Computed values

- 2H-tungsten(IV) selenide, +6.75% [1-100]/[11-20] shear strain: LDA frequency of the lowest Γ-point optical mode (negative values denote imaginary frequencies) 24.17 1/cm